| formula | case | method | remark | result |
|---|---|---|---|---|
| hydroxylated alpha-phase Al2O3 (0001) with 15.3 × 10¹⁴ bridging OH groups per cm² | N atom (in C12H29N3Ta; bonded to C and Ta) of the adsorbed product of the step O-H* + Ta(NtBu)(NEt2)3 → O-Ta(NtBu)(NEt2)2* + HNEt2, coverage 0.73 per nm² | r2SCAN+rVV10 | the product may have lower forms | N–C bond length 1.45 Å; N–Ta bond length 1.80 Å; Δz above the uppermost heavy atom of the adsorbate-free surface 2.7 Å |
| hydroxylated β-Ga2O3(010), with 5.8 terminal OH and 5.8 bridging OH per nm² | N atom (in C9H17N2Zr; bonded to 2 C and Zr) of the adsorbed product of the step O-H* + ZrCp(NMe2)3 → O-Zr(C5H5)(NMe2)2* + HNMe2, coverage 0.73 per nm² | r2SCAN+rVV10 | the product may have lower forms | N–C bond length 1.45 Å; N–Zr bond length 2.10 Å; Δz above the uppermost heavy atom of the adsorbate-free surface 2.1 Å |
| (101) face of alpha-cristobalite SiO2 carrying 4.9 hydroxyls per square nanometre as single silanols | N atom (in C2H7NSSb; bonded to 2 C and Sb; accepting an H bond from O) of the adsorbed product of the step O-Sb(NMe2)2* + H2S → O-Sb(NMe2)(SH)* + HNMe2 (earlier: Sb(NMe2)3 binds at O-H and loses NMe2 as HNMe2), coverage 0.61 per nm² | r2SCAN+rVV10 | the product may have lower forms | N–C bond length 1.47 Å; N–Sb bond length 2.07 Å; H-to-acceptor distance in the hydrogen bond received from oxygen 1.76 Å; Δz above the uppermost heavy atom of the adsorbate-free surface 1.9 Å |
| OH-terminated m-HfO2(-111) (terminal OH: 2.3 nm⁻², bridging OH: 2.3 nm⁻²) | N atom (bonded to 2 C and Si, and to Hf of the surface; one of 2 alike) of intact adsorbed SiH2(NEt2)2, coverage 0.57 per nm² | r2SCAN+rVV10 | - | N–C bond length 1.49 Å; N–Si bond length 1.93 Å; N(adsorbate)-Hf(surface) bond distance 2.42 Å; Δz above the uppermost heavy atom of the adsorbate-free surface 0.7 Å |
| pristine iridium (111) substrate | N atom (in C2H6N; bonded to 2 C, and to 2 Ir of the surface) of the adsorbed product of the step Ti(NMe2)4 → Ti(NMe2)3* + NMe2*, coverage 0.98 per nm² | r2SCAN+rVV10 | the product may have lower forms | N–C bond length 1.47 Å; shortest N(adsorbate)–Ir(surface) bond length 2.10 Å; length of the longest bond from nitrogen to surface iridium 2.22 Å; Δz above the uppermost heavy atom of the adsorbate-free surface 1.8 Å |
| pristine palladium (111) substrate | N atom (in C2H6N; bonded to 2 C, and to 2 Pd of the surface) of the adsorbed product of the step Ti(NMe2)4 → Ti(NMe2)3* + NMe2*, coverage 0.95 per nm² | r2SCAN+rVV10 | the product may have lower forms | N–C bond length 1.46 Å; shortest N(adsorbate)–Pd(surface) bond length 2.07 Å; length of the longest bond from nitrogen to surface palladium 2.19 Å; Δz above the uppermost heavy atom of the adsorbate-free surface 1.8 Å |
| pristine AlN (10-10) facet | N atom (bonded to 2 C and Si, and to Al of the surface) of intact adsorbed SiH3(NMe2), coverage 1.08 per nm² | r2SCAN+rVV10 | at best metastable, as a reacted form is lower | N–C bond length 1.49 Å; N–Si bond length 1.99 Å; N(adsorbate)-Al(surface) bond distance 2.13 Å; Δz above the uppermost heavy atom of the adsorbate-free surface 1.9 Å |